DFT results

Hf2TaIr (P4/mmm)
functional: SevenNet-l3i5 (machine-learned potential)
remark: doubtful: it relaxed to a cell whose proportions differ from the given one's by over 8%; without LO-TO splitting
highest zone-center phonon: 158 cm-1

TiMnRuAl (110) surface (F-43m), 8.4 Å film
functional: PBEsol
magnetic moment: 0.6 μB/atom